DFT results

Gd$_2$CuS$_4$ [C2/m] | GGA-PBE | maximum local magnetic moment 6.86 μ_B | magnetic polarization J 0.00 T | min(E$_{non}$-FM) − E$_{FM}$ -5.1 meV per magnetic atom
BaCrSe$_3$ [P6$_3$/mmc] | r²SCAN | maximum local magnetic moment 2.75 μ_B | magnetic polarization J 0.00 T | magnitude of the spin polarisation of the Fermi-level density of states 0.0 % | min(E$_{non}$-FM) − E$_{FM}$ -13 meV per magnetic atom
LiCo$_2$ [Fd-3m] | GGA-PBE | maximum local magnetic moment 1.69 μ_B | magnetic polarization J 0.96 T | magnitude of the spin polarisation of the Fermi-level density of states 65 % | min(E$_{non}$-FM) − E$_{FM}$ 108.6 meV per magnetic atom
CrGeO$_4$ [I4$_1$/a] | HSE | maximum local magnetic moment 1.73 μ_B | magnetic polarization J 0.42 T | min(E$_{non}$-FM) − E$_{FM}$ 16 meV per magnetic atom